With ωB97X-D3(BJ), we obtain for the pre-reaction complex of the gas-phase protolysis Ta(CH₃O)(CH₃)₂Cl₂ + CH₃OH → Ta(CH₃O)₂(CH₃)Cl₂ + CH₄ (multiplicity = 1) a S − S(separated reactants) at 298 K and 1 bar of -167.2 J/(mol K) and a net Hirshfeld charge on the first reactant moiety of -0.21 e.